First-principles data

formula & space group & system & theory & result \\
\hline
platinum zirconium oxide PtZrO₄ & No. 65 & - & r2SCAN & volume per atom 11.9 Å^3/atom \\
calcium scandium nitride Ca₂ScN₂ & No. 164 & - & r2SCAN & volume per atom 17.9 Å^3/atom \\
Ca₄Nb₂O₁₂TiZr & No. 2 & - & r2SCAN & volume per atom 12.2 Å^3/atom \\
As₂O₉Te₂(101̄4) & No. 167 & - & r2SCAN & surface formation energy 0.57 J/m2 \\
AlO₆ScTe & No. 102 & temperature: 300 & HSE06 & largest eigenvalue of the κl tensor at room temperature (HSE06 + BTE) 17.68 W/m-K; orientation-averaged phonon thermal conductivity at room temperature excluding phonon-isotope scattering (BTE with the HSE06 hybrid functional) 16.88 W/m-K; four-phonon scattering fraction for heat-carrying phonons at room temperature (BTE, HSE06) 2.2 %; κ-weighted median phonon MFP (HSE06, BTE, 300 K) 65.7 nm; phonon thermal conductivity along a at room temperature from the BTE with HSE06 force constants 16.13 W/m-K; HSE06-BTE κl ∥ b at room temperature 16.13 W/m-K \\
ZnAl3SiN5 & P2221 & - & r2SCAN & volume per atom 10.3 Å^3/atom \\
Zn4SiO6 & P21 & - & TASK & calculated Eg^dir − Eg (TASK) 0.04 eV \\
Cs2TlAs3P4 & Cc & - & DD-r2SCANH with spin-orbit coupling & difference between the lowest direct and fundamental band gaps (E_dir − Eg) in DD-r2SCANH 0.01 eV \\
As₃B₄P & No. 121 & - & r2SCAN & calculated Eg (direct) 1.56 eV \\
ScZrRu2 & Fm-3m & (211) surface & r2SCAN & work function φ 3.56 eV \\
Be₁₀N₂O₇ & No. 160 & - & r2SCAN & B0 222 GPa \\
Ca4(O2)F6 & C2/m & - & r2SCAN+rVV10 & shear modulus of elasticity 45 GPa; Young modulus 117 GPa \\
rubidium zirconium telluride Rb₂ZrTe₃ & No. 14 & - & r2SCAN & ρ_calc 4.49 g cm⁻³; E_hull (compound itself excluded from the hull) -20 meV atom⁻¹; cohesive energy per atom 3.57 eV/atom \\
InMoNaO₆Sr & No. 7 & - & a learned potential, on a structure that the potential relaxed and DFT didn't & MLIP-relaxed volume (no DFT relaxation) 12.43 Å^3/atom; formation energy from a machine-learning potential on its own relaxed structure without DFT relaxation -2.304 eV/atom; MLIP energy above competing phases (MLIP-relaxed structure, no DFT relaxation) 105 meV atom⁻¹ \\
BaFTe & No. 129 & - & r2SCAN & total magnetic moment per atom 0.00 μB per atom \\
Cs₂Ge₃Hf₃O₁₆RbSb & No. 36 & - & r2SCANh & E_f -2.56 eV/atom \\
copper telluride Cu₅Te₄ & No. 99 & - & r2SCAN, from the Fermi surface & mean free-carrier plasma frequency ωpl 3.87 eV \\
Hf₂HgO₁₆Ta₂Zr₃(21̄1) & No. 1 & - & r2SCAN & surface formation energy 1.19 J/m2 \\
ScS & P63/mmc & - & r2SCAN & shear modulus of elasticity 62 GPa; Young modulus 156 GPa \\
AsCuHSr & No. 129 & - & r2SCAN+rVV10 & ρ_calc 5.44 g cm⁻³; E_hull (compound itself excluded from the hull) 60 meV atom⁻¹; cohesive energy per atom 3.52 eV/atom; DOS(EF) 0.44 per eV per atom \\
titanium tungsten carbide Ti₃W₄C₇ & No. 166 & - & r2SCAN & B0 342 GPa \\
tantalum tungsten arsenide TaWAs₂ & No. 187 & (202̄3) surface & r2SCAN+rVV10 & surface formation energy 1.98 J/m2 \\
F₂O₁₀PbTa₃TeTl & No. 19 & - & r2SCAN & max. principal κL (300 K, BTE, r2SCAN) 0.75 W/m-K \\
magnesium titanium oxide Mg₂TiO₃ & No. 164 & - & r2SCAN & largest atom-resolved magnetic moment 0.98 μB; magnetization 0.00 T; absolute value of the spin polarization at EF 0.00 %; energetic preference for ferromagnetism over the lowest-lying alternative ordering -60 meV per magnetic atom \\